Calculated properties

Formula & System & Functional & Remark & Result \\
\hline
the reaction C2H5* → CH3CH* + H* on Si-terminated CoSi2(111) & - & rev-vdW-DF2 & not checked against measurements & reaction energy (each species adsorbed separately) 0.29 eV \\
AlHF(ads) → AlH(ads) + F(ads) on RhAl(110) with mixed Al/Rh termination & - & rev-vdW-DF2 & this method puts whole depositions too far uphill; a bond is so stretched that an adsorbate may be little more than its pieces & reaction energy (each species adsorbed separately) 1.30 eV \\
dehydrated a-SiO2 (1.4 free OH nm⁻², strained and exposed Si) & reaction SiHCl3 → SiCl3* + H*, supercell area of 1.45 nm² & HSE06-D3(BJ)//r2SCAN+rVV10 & not checked against measurements; one patch of a glass that a learned potential made; the slab has a lower form & reaction energy (from the separated reactants to the adsorbed products) -1.72 eV \\
amorphous HfO2 with 6.7 OH/nm² & reaction HfCl4 → HfCl3* + Cl* at a full inhibitor layer of (dimethylamino)trimethylsilane (bound by SiMe3(NMe2) + H* → SiC3H9* + C2H7N; 2.5 per nm²), supercell area of 1.19 nm² & rev-vdW-DF2//r2SCAN+rVV10 & not checked against measurements; one patch of a glass that a learned potential made & reaction energy (from the separated reactants to the adsorbed products) -0.86 eV \\